DFT results

An In<sub>Al</sub> center in wurtzite AlN (charge 0) was studied in DFT (r2SCAN) (remark: such values missed their lab check), where its initial-state ΔE<sub>B</sub>(N 1s) w.r.t. perfect crystal (avg. of 3 atoms at r = 2.1 Å from defect center, lower-valued of 2 site types at this r) equals 0.03 eV, its initial-state chemical shift of the nitrogen 1s binding energy, referenced to the perfect lattice, for the atom with the higher value of 2 distinct kinds lying 2.1 Å from the centre of the defect equals 0.15 eV and its initial-state N 1s core-level shift ΔE<sub>B</sub> with respect to the perfect crystal for the atom at 3.1 Å from the defect centre equals 0.17 eV.

the gas-phase reaction TiF4(C2H4) → TiF4 + C2H4 was studied in PBE0-D3(BJ) (remark: not checked against measurements; a ligand is only loosely held), where its reaction enthalpy for bond cleavage at 298 K equals 13.1 kJ/mol and its ΔrS(298 K, 1 bar) equals 109 J/(mol K).

the reaction HCHO* → HCO* + H* on Al-terminated Al3Ta(110) was studied in harmonic transition-state theory on r2SCAN+rVV10//rev-vdW-DF2 (remark: the same calculation in rev-vdW-DF2 missed its lab check on barriers), where its 200 °C forward rate constant, log10(k/s⁻¹) equals 3.6, its 300 °C forward rate constant, log10(k/s⁻¹) equals 5.4, its 400 °C forward rate constant, log10(k/s⁻¹) equals 6.6 and its log10 of the reactive sticking coefficient at 300 °C equals 0.0.

Within RPBE//rev-vdW-DF2, CH<sub>2</sub>CHC on a ScSi(010) surface terminated by both Sc and Si atoms (indexed with c < a < b) (remark: the same calculation in rev-vdW-DF2 missed its lab check) is found to have a formation energy w.r.t. CH<sub>4</sub>(g) + H<sub>2</sub>(g) of 4.17 eV.

tetragonal (P42/nmc) HfO2 with Gd on 12.5% of the cation sites, Ge on 6.25% of the cation sites and compensating vacancies on 3.12% of the O sites (stress-free, one quasi-random Hf26Gd4Ge2O62 cell) was studied in r2SCAN+rVV10 (remark: the tetragonal cell is distorted, and is tetragonal only on average), where its cell volume normalized per cation site equals 33.44 Å3.

gaseous Sn(NH2)3⁻ (singlet, anion of: triamidotin) was studied in ωB97X-D3(BJ), where its Sn(center)–N(ligand) distance equals 2.129 Å, its N-Sn-N bond angle (min.) equals 92 degrees and its largest nitrogen–tin–nitrogen bond angle equals 93 degrees.

The reaction O-[C4H12NSi]* + HfCp(OMe)3 → O-Hf(C5H5)(OMe)2* + [C4H12NSi]OMe (HfCp(OMe)3 = (cyclopentadienyl)trimethoxohafnium) at a full inhibitor layer of bis(dimethylamino)dimethylsilane (bound by SiMe2(NMe2)2 + H* → SiC4H12N* + C2H7N; 1.7 per nm²) on amorphous HfO2 with 6.7 OH per nm² (1.19 nm² cell, gas at 10 Pa) was studied in transition-state theory on rev-vdW-DF2//r2SCAN+rVV10 (remark: not checked against measurements; no saddle was found; one patch of a glass that a learned potential made; the products lie above the transition state; with estimated vibrations), where its log10 γ (γ = reaction probability per collision) at 250 °C equals -13.7.

Within RPBE//rev-vdW-DF2, the bond scission of adsorbed MoOCl<sub>3</sub> that gives MoOCl<sub>2</sub>* and Cl* on molybdenum (110) (remark: this method puts whole depositions too far uphill) is found to have a ΔE of reaction with adsorbates at infinite separation of -0.56 eV.